First-principles data

PBEsol gives substitutional titanium on the zinc site (TiZn) in kesterite CZGeS (space group I-4, no. 82) (1 in 4) a substitutional energy of -0.18 eV.

HSE06 predicts that a neutral barium self-interstitial (Ba_i) in BaIrAlO6 (space group P312, no. 149) (54-atom cell) has a calculated largest energy gap near the Fermi level of 0.204 eV, a net magnetic moment of the simulation cell (spin only) of 10 μ_B and a maximum local spin moment of 0.707 μ_B.

PBEsol predicts that MnFe2Ga (space group Fm-3m, no. 225) (remark: not the ground state) has a net spin moment of 0.51 μB/atom.

r2SCAN+D4 predicts that substitutional arsenic on the sulfur site (AsS) (next to 2 Cd and 2 Mg) in Mg2CdZn2S5 (space group I-4m2, no. 119) (1 in 25) has a calculated largest energy gap near the Fermi level of 1.712 eV and a calculated energy separation between the highest filled and lowest empty states of 0.749 eV.

LDA predicts that the Mg2CdS2Se(010) surface (space group Cmc21, no. 36) (7.1 Å film) has a calculated smallest direct gap of 2.376 eV.

PBEsol gives substitutional hydrogen on the oxygen site (H_O) in tetragonal zircon bismuth vanadium tetraoxide (1 in 24) a substitutional energy of 4.30 eV.

LDA predicts that substitutional titanium on the vanadium site (Ti_V) in VWTaC3 (space group P3m1, no. 156) (1 in 4) has a N(E) within ~0.4 eV of E_F of 0.442 states/eV per atom.

HSE06 gives the (10-11) surface of Co4Pd (space group R-3m) (8.8 Å film) a calculated band gap of 0.00 eV.

PBEsol gives the (010) surface of LaCuO3 (space group Pbcm) (6.3 Å film) an electron affinity of 4.08 eV.

optB88-vdW predicts that the (100) surface of ScRuPtSn (space group I-4m2) (4.3 Å film) has a N(E) within ~0.2 eV of E_F of 0.360 states/eV per atom.

HSE06+D3(BJ) gives a sheet of BiSbSeTe2 (space group Cm) (2 layers) (remark: doubtful) a VBM depth below vacuum of 5.20 eV.

PBEsol predicts that La4CoCl5 (space group C2/m) has a lowest zone-center optical phonon frequency (negative if imaginary) of 34.81 cm⁻¹.